Calculated properties

Q: What does rev-vdW-DF2//r2SCAN+rVV10 give for ZrCp(NMe2)3 adsorbed on bare α-quartz SiO2(0001), closed by siloxane bridges (coverage 0.70 per nm², intact) (remark: not checked against measurements)?
A: The adsorbate binding energy E_b (more negative = stronger binding) is -0.57 eV.

Q: What does RPBE-D3//r2SCAN+rVV10 give for HF adsorbed on bare Si(100), with buckled dimers (p(2×2)) (coverage 0.85 per nm², intact) (remark: the same calculation in r2SCAN+rVV10 missed its lab check; at best metastable, as a reacted form is lower in r2SCAN+rVV10)?
A: The adsorbate binding energy E_b (more negative = stronger binding) is -0.19 eV.

Task: estimate the rev-vdW-DF2 result for Ni(iPr-amd)2 adsorbed on Ni/Si-terminated NiSi(111) (iPr-amd: N,N'-diisopropylacetamidinate) (remark: this method missed its lab check).
Answer: adsorption energy ΔE_ads (exothermic negative) -3.56 eV and E_f (vs. Ni(s), CH4(g), NH3(g), H2(g)) 11.43 eV

Task: estimate the HSE06-D3//r2SCAN+rVV10 result for C2H6 on 1 ML H-capped 4H-SiC(0001) (one H atop each top Si) (coverage 1.02 per nm², intact) (remark: not checked against measurements).
Answer: adsorbate binding energy E_b (more negative = stronger binding) -0.20 eV

Task: estimate the ωB97M-V//r2SCAN+rVV10 result for Hf(OtBu)4 adsorbed on hydroxylated α-Al2O3(0001), with 15.3 bridging OH per nm² (coverage 0.73 per nm², intact) (remark: not checked against measurements).
Answer: adsorbate binding energy E_b (more negative = stronger binding) -1.22 eV

Q: What does r2SCAN+rVV10//rev-vdW-DF2 give for Ir(MeCp)(chd) adsorbed on Ir(111) precovered with 7.4 O per nm² (1.61 nm² cell, chd: 1,3-cyclohexadiene) (remark: the same calculation in rev-vdW-DF2 missed its lab check on clean surfaces; an adsorbed state may be short-lived)?
A: The adsorption energy ΔE_ads (exothermic negative) is -1.42 eV and the coverage-induced change in adsorption energy from the clean surface (positive if weaker) is 0.15 eV.

Q: What does HSE06-D3//r2SCAN+rVV10 give for atomic Cl adsorbed on zinc-blende ZnS(110), with one H2S for each top Zn, a third of them split into SH and H (coverage 0.82 per nm²) (remark: not checked against measurements; the surface is metastable, as it has a lower form; at best metastable, as a reacted form is lower in r2SCAN+rVV10)?
A: The adsorbate binding energy E_b (more negative = stronger binding) is -1.28 eV and the binding energy relative to ½ Cl2 (negative = more stable than ½ Cl2) is 0.03 eV.

Q: What does RPA@PBEsol//r2SCAN+rVV10 give for H2S on NH-terminated TiN(111), with 1 ML NH in the next-layer N sites (coverage 1.08 per nm², intact) (remark: not checked against measurements; an idealized termination)?
A: The adsorbate binding energy E_b (more negative = stronger binding) is -0.18 eV.

Task: estimate the r2SCAN+rVV10//rev-vdW-DF2 result for H2O on Mo(110) in the presence of preadsorbed Cp (2.3 × 10¹⁴ cm⁻²) (1.75 nm² cell) (remark: the same calculation in rev-vdW-DF2 missed its lab check on clean surfaces).
Answer: adsorption energy ΔE_ads (exothermic negative) -0.66 eV

Q: What does rev-vdW-DF2//r2SCAN+rVV10 give for EtCOOH adsorbed on amorphous HfO2 with 6.7 OH per nm² (coverage 0.84 per nm², intact) (remark: not checked against measurements; one small patch, and a learned potential made the glass)?
A: The adsorbate binding energy E_b (more negative = stronger binding) is -1.26 eV.

Q: What does optB88-vdW//rev-vdW-DF2 give for WF3* on W(110) (remark: the same calculation in rev-vdW-DF2 missed its lab check)?
A: The adsorption energy ΔE_ads (exothermic negative) is -5.38 eV and the formation energy (reference species: W(s), HF(g), H2(g)) is -3.40 eV.

Q: What does r2SCAN+rVV10 give for CH3 adsorbed on bare CoSi2(111), ending in a Si-Co-Si trilayer (coverage 0.91 per nm², intact) (remark: not checked against measurements)?
A: The adsorbate binding energy E_b (more negative = stronger binding) is -2.39 eV.

Q: What does HSE06-D3//r2SCAN+rVV10 give for AlCl3* on m-ZrO2(001) fluorinated with 7.5 bridging F per nm² (coverage 0.93 per nm², intact) (remark: not checked against measurements; counts from the monomer, though the vapour can be largely dimers)?
A: The adsorbate binding energy E_b (more negative = stronger binding) is -2.45 eV.

Q: What does rev-vdW-DF2//r2SCAN+rVV10 give for MeNH2 adsorbed on bare Ge(100), with buckled dimers (p(2×2)) (coverage 0.78 per nm², intact) (remark: the same calculation in r2SCAN+rVV10 missed its lab check)?
A: The adsorbate binding energy E_b (more negative = stronger binding) is -1.24 eV.

Task: estimate the RPBE-D3//r2SCAN+rVV10 result for O3 adsorbed on hydroxylated wurtzite ZnO(0001), with 5.6 bridging OH per nm² (coverage 0.92 per nm², intact) (remark: not checked against measurements; the gap nearly closes, so it's sensitive to the cell and method; the slab has an unscreened polarization field; a bond of the surface opens).
Answer: adsorbate binding energy E_b (more negative = stronger binding) -1.05 eV

Task: estimate the HSE06-D3//r2SCAN+rVV10 result for In(CH3)3 adsorbed on the clean MgO(100) surface (coverage 0.71 per nm², intact) (remark: not checked against measurements).
Answer: adsorbate binding energy E_b (more negative = stronger binding) -1.57 eV

Q: What does r2SCAN+rVV10 give for O3 adsorbed on bare GaN(10-10) (coverage 1.01 per nm², intact) (remark: not checked against measurements; at best metastable, as a reacted form is lower in r2SCAN+rVV10)?
A: The adsorbate binding energy E_b (more negative = stronger binding) is -2.69 eV.

Q: What does r2SCAN+rVV10 give for CO2 adsorbed on bare β-Ga2O3(010) (coverage 0.73 per nm², intact) (remark: the surface is metastable, as it has a lower form)?
A: The adsorbate binding energy E_b (more negative = stronger binding) is -1.70 eV.

Task: estimate the RPA+rSE@PBEsol//r2SCAN+rVV10 result for the NH3/β-Si3N4(0001) adsorption system, bare surface (coverage 0.67 per nm², intact) (remark: not checked against measurements; the surface is metastable, as it has a lower form).
Answer: adsorbate binding energy E_b (more negative = stronger binding) -2.75 eV

Task: estimate the r2SCAN+rVV10 result for SiMeCl3 adsorbed on bare anatase TiO2(101) (coverage 0.86 per nm², intact) (remark: not checked against measurements; at best metastable, as a reacted form is lower in r2SCAN+rVV10).
Answer: adsorbate binding energy E_b (more negative = stronger binding) -0.81 eV

Q: What does RPBE give for H2S on Pt(111) precovered with 0.25 ML O in fcc sites, (2×2) cell (coverage 0.94 per nm², intact) (remark: not checked against measurements)?
A: The adsorbate binding energy E_b (more negative = stronger binding) is -0.46 eV.

Q: What does r2SCAN+rVV10//rev-vdW-DF2 give for CH2CHOH* on Cu(111) (remark: the same calculation in rev-vdW-DF2 missed its lab check)?
A: The adsorption energy ΔE_ads (exothermic negative) is -0.70 eV and the formation energy referenced to gas-phase CH4, H2O and H2 is 2.58 eV.

Task: estimate the HSE06-D3//r2SCAN+rVV10 result for AlMe3 adsorbed on bare hexagonal La2O3(0001) (coverage 0.83 per nm², intact) (remark: not checked against measurements; counts from the monomer, though the vapour can be largely dimers).
Answer: adsorbate binding energy E_b (more negative = stronger binding) -2.81 eV

Task: estimate the r2SCAN+rVV10//rev-vdW-DF2 result for Al(CH3CH(CH2)CH3)3 adsorbed on Al-terminated θ-CuAl2(001) precovered with 21.9 Cu per nm² (1.83 nm² cell) (remark: the same calculation in rev-vdW-DF2 missed its lab check on clean surfaces; the layer has a lower arrangement that the search missed; the layer is metastable).
Answer: adsorption energy ΔE_ads (exothermic negative) -2.85 eV